| Crystal | Symmetry | System | Method | Remark | Result |
|---|---|---|---|---|---|
| Au5Al | - | (10-10) thin film, thickness ≈ 13 Å, indexed as {11-20} in the underlying hexagonal cell | HSE | doubtful | work function 4.9 eV |
| KAs | P212121 | neutral K vacancy (5-fold site), 32-atom cell, K-rich | PET-OMat-S (machine-learned potential) | - | defect formation energy 0.9 eV |
| La3YSb4 | No. 65 | - | r²SCAN | - | lattice constant a 9.158 Å; lattice constant b 12.95 Å; lattice constant c 4.583 Å |
| HfTaTi2Se8 | No. 12 | freestanding sheet, 1 layer thick | HSE06+D3(BJ) | doubtful: it includes the strain energy of another functional's geometry | energy of formation -1.1 eV/atom |
| ScHfRuCo | No. 216 | (1 1 0)-oriented surface, film 8.9 angstroms in thickness | r²SCAN | - | density of states within about 0.2 eV of the Fermi level 0.729 states/eV per atom |
| Ag8Ge | No. 12 | - | LDA | doubtful | density of states within about 0.4 eV of the Fermi level 0.266 states/eV per atom |
| BaMg2Au3 | No. 123 | - | LDA | - | density of states within about 0.4 eV of the Fermi level 0.433 states/eV per atom |
| Hf5Zr7Fe2Ni2 | C2 | - | GGA-PBEsol | - | density of states within about 0.4 eV of the Fermi level 1.051 states/eV per atom; spin polarisation near the Fermi level -1.42 %; largest spin moment on one atom 0.355 μB; energy of mixing from Hf6FeNi and Zr6FeNi in the I4/mmm structure 14.37 meV/atom |